Crystal & Symmetry & Method & Remark & Result \\
\hline
NbW$_{3}$Ni$_{4}$Ge$_{4}$ & Pm & hybrid DFT (HSE06) & - & average DOS within approximately ±0.4 eV of the Fermi level 0.296 states/eV per atom \\
Ni3AuC & Pm-3m & SOGGA & - & lowest zone-centre optic mode frequency (negative when imaginary) 87.14 1/cm \\
MnPtPd$_{2}$ & P4/mmm & DFT (r2SCAN) & without LO-TO splitting & highest Γ-point phonon frequency 217 1/cm \\
CsKInBi & R3m & HSE12s & - & computed lowest direct bandgap 0.919 eV \\